{"formula": "Ge₂As₂S₇", "sg": "Pna2₁, orthorhombic", "xc": "r²SCAN", "energy of formation [eV per atom]": -0.29}
{"formula": "Ba2SrAu2Al2O5", "sg": "I4/mmm", "xc": "r²SCAN", "energy of formation [eV per atom]": -2.50}
{"formula": "Co₂InP", "sg": "Pmmn, orthorhombic", "xc": "r²SCAN", "energy of formation [eV per atom]": -0.31}
{"formula": "TlSc₂InTe₃Se", "sg": "R3m, rhombohedral", "xc": "r²SCAN", "energy of formation [eV per atom]": -1.12}
{"formula": "BaLa₄Ti₄O₁₅", "sg": "P3̄, trigonal", "xc": "r²SCAN", "energy of formation [eV per atom]": -3.59}
{"formula": "AuSbSe", "sg": "Pca2₁, orthorhombic", "xc": "r2SCAN+D4", "energy of formation [eV per atom]": -0.15}
{"formula": "Ti₄ReOs₃", "sg": "Im3̄m, cubic", "xc": "r²SCAN", "energy of formation [eV per atom]": -0.73}
{"formula": "BaB₆O₄N₄", "sg": "Pmna, orthorhombic", "case": "NM calculation", "xc": "HSE", "energy of formation [eV per atom]": -1.92}
{"formula": "Pt₃As₂Se₉", "sg": "P31m, trigonal", "xc": "r2SCAN+D4", "energy of formation [eV per atom]": -0.33}
{"formula": "InGaTe₂", "sg": "R3m, rhombohedral", "xc": "HSE06+D3", "energy of formation [eV per atom]": -0.36}
{"formula": "BeAlAsTe", "sg": "P3m1", "xc": "r²SCAN", "energy of formation [eV per atom]": -0.52}
{"formula": "CaLaAgSe₃", "sg": "Pnma, orthorhombic", "xc": "r²SCAN", "energy of formation [eV per atom]": -1.76}
{"formula": "Sr₂Ti₂O₅", "sg": "P4₂/mmc, tetragonal", "xc": "r²SCAN", "energy of formation [eV per atom]": -3.20}
{"formula": "Li₂W₄O₈I₃Br₇", "sg": "P1̄, triclinic", "xc": "r2SCAN+rVV10", "energy of formation [eV per atom]": -1.49}
{"formula": "CaTe₂", "sg": "Pa3̄, cubic", "xc": "r2SCAN+rVV10", "energy of formation [eV per atom]": -1.20}
{"formula": "GdNi₂O₄", "sg": "Fd3̄m, cubic", "xc": "r²SCAN", "energy of formation [eV per atom]": -1.90}